Computed values

| formula | space group | system | theory | remark | result |
|---|---|---|---|---|---|
| monoclinic PtNi$_{3}$Si$_{4}$ | P2$_{1}$/m | substitutional Sb on the Si site (next to 6 Ni and 2 Si), 1 in 16 | GGA-PBEsol | - | substitution energy 1.41 eV |
| Ge3Si | P21/m | neutral Si vacancy, under +2% of biaxial strain in the (001) plane ({10-10} on the underlying hexagonal axes), 32-atom cell, Ge-rich | GGA-PBEsol | doubtful: a label or description may not fit the structure that was computed | formation energy 2.63 eV |
| triclinic PdSe$_{6}$I$_{2}$ | P-1 | sheet, 4 layers | r2SCAN+D3(BJ) | - | ionization potential 5.67 eV |
| trigonal Mg$_{3}$Y$_{3}$PtGa$_{2}$ | P31m | neutral vacant Y site, 27-atom cell, from the pure elements | optPBE-vdW | doubtful: it includes the strain energy of another functional's geometry | formation energy 3.18 eV |
| orthorhombic SrPb$_{3}$Ti$_{4}$O$_{12}$ | Amm2 | substitutional Al on the Pb site (site 1 of 3), 1 in 6 | AM05 | doubtful: the moment doesn't fit the electron count, so bands are partly filled on this k-mesh | net spin moment of the cell 0.777 μB; largest spin moment on one atom 0.186 μB |
| tetragonal CdCoO$_{2}$ | P4/mmm | - | WC | - | density of states within about 0.4 eV of the Fermi level 0.861 states/eV per atom; spin polarisation near the Fermi level -83.84 %; largest spin moment on one atom 2.567 μB |
| tetragonal AgAlSiSe$_{4}$ | I-4 | substitutional Mn on the Ag site, 1 in 5 | r2SCAN+rVV10 | - | substitution energy 0.26 eV |
| (010)-oriented orthorhombic W$_{6}$Mo surface | Fmmm | 8.9 Å film | AM05 | doubtful | density of states within about 0.2 eV of the Fermi level 0.802 states/eV per atom |